Computed values

r2SCAN predicts that Ba2VH6 in Fm-3m has a maximum spin polarization of the current over all directions of 0.0 %, a largest altermagnetic splitting between spin-up and spin-down bands of 0.00 eV and an average altermagnetic spin splitting of 0.000 eV.
r2SCAN+U predicts that Fe3SbO12As2 in P1 has a maximum spin polarization of the current over all directions of 0.0 %, a largest altermagnetic splitting between spin-up and spin-down bands of 0.00 eV and an average altermagnetic spin splitting of 0.000 eV.
r2SCAN predicts that Y4MnFe3O12 in P21/c has a maximum spin polarization of the current over all directions of 0.0 %, a largest altermagnetic splitting between spin-up and spin-down bands of 0.00 eV, an average altermagnetic spin splitting of 0.000 eV and an altermagnetic (AM) stabilisation energy ΔE = min(E_non-AM) − min(EAM) of -5.5 meV per magnetic atom.
r2SCAN+U predicts that monoclinic TiO in C2/m has a maximum spin polarization of the current over all directions of 0.0 %, a largest altermagnetic splitting between spin-up and spin-down bands of 0.00 eV and an average altermagnetic spin splitting of 0.000 eV.